First-principles data

GaN (P63mc) with Pb on 1.39% of the Ga sites (6.1×10²⁰ cm⁻³), periodic array of neutral dopants, at the undoped r2SCAN lattice, no spin-orbit coupling; LAK on r2SCAN geometries (remark: not checked against measurements); magnetic moment per impurity atom 1 μB; local magnetic moment of Pb 0.22 μB; magnetization on the sites adjacent to Pb 0.62 μB